Computed values

reaction Ti(cyclo[CCHCHCHCH])* → Ti* + cyclo[CCHCHCHCH]* on Si-terminated C49-TiSi2(021) (axes a < c < b)
functional: RPBE//rev-vdW-DF2
activation energy from the adsorbed reactant: 2.00 eV

reaction Rh(C2H4)2(Cp)* → Rh(C2H4)(Cp)* + C2H4* on Rh(111) precovered with 1.3 (Cp) per nm², 1.57 nm² of surface per periodic cell
functional: RPBE//rev-vdW-DF2
remark: the reactant is unbound in this method, so this means little
activation energy from the adsorbed reactant: 0.91 eV

the reaction CH3C(O)2CHC(C)O* → CH3C(CH)(O)O* + CCO* on Ru(10-11)
functional: RPBE//rev-vdW-DF2
activation energy from the adsorbed reactant: 0.95 eV

the reaction Mo(C2H5)F3* → MoF3* + C2H5* on Mo(110)
functional: RPBE//rev-vdW-DF2
activation energy from the adsorbed reactant: 0.46 eV

the reaction NiI2* → NiI* + I* on Al/Ni-terminated NiAl(110)
functional: r2SCAN+rVV10//rev-vdW-DF2
remark: the same calculation in rev-vdW-DF2 missed its lab check
activation energy from the adsorbed reactant: 0.44 eV

dissociation of adsorbed SiBr2Cl into SiBr2* and Cl* on Si-terminated Mo3Si(110)
functional: RPBE//rev-vdW-DF2
activation energy from the adsorbed reactant: 0.44 eV

H loss from cyclo[C(CH2)CHCHCHCH]* to the surface, giving cyclo[C(CH)CHCHCHCH]* + H*, on Ir(211)
functional: r2SCAN+rVV10//rev-vdW-DF2
remark: the same calculation in rev-vdW-DF2 missed its lab check
activation energy from the adsorbed reactant: 0.83 eV
apparent activation barrier, referenced to the gas-phase reactant: -3.76 eV

the reaction Mo(PF3)5* → Mo(PF3)4* + PF3* on Si-terminated tetragonal MoSi2(112)
functional: optB88-vdW//rev-vdW-DF2
remark: the same calculation in rev-vdW-DF2 missed its lab check
activation energy from the adsorbed reactant: 1.29 eV

dissociation of adsorbed Al(CH3CH(CH2)CH3) into adsorbed Al and adsorbed CH3CH(CH2)CH3 on the Al-terminated RuAl(100) surface
functional: rev-vdW-DF2
remark: this method missed its lab check
activation energy from the adsorbed reactant: 0.13 eV

elementary step *CuI → *Cu + *I on the Al-terminated (001) surface of θ-phase CuAl2
functional: optB88-vdW//rev-vdW-DF2
remark: the same calculation in rev-vdW-DF2 missed its lab check; the saddle has no imaginary mode on a rigid slab; the surface itself rearranges
activation energy from the adsorbed reactant: 0.28 eV
apparent activation barrier, referenced to the gas-phase reactant: -2.90 eV

dissociation of adsorbed CH3Cl into adsorbed CH3 and an adsorbed Cl atom on Al-terminated γ-TiAl(110)
functional: r2SCAN+rVV10//rev-vdW-DF2
remark: the same calculation in rev-vdW-DF2 missed its lab check; the energy of spin polarization is rev-vdW-DF2's; the program warned about an electronic state; the slab's lower magnetic state isn't used
activation energy from the adsorbed reactant: 0.92 eV
apparent activation barrier, referenced to the gas-phase reactant: 0.57 eV

the reaction Ni(iPr-amd)* → Ni* + iPr-amd* on Ni/Si-terminated NiSi(111), iPr-amd: N,N'-diisopropylacetamidinate
functional: optB88-vdW//rev-vdW-DF2
remark: the same calculation in rev-vdW-DF2 missed its lab check; DFT didn't follow the whole path
activation energy from the adsorbed reactant: 1.20 eV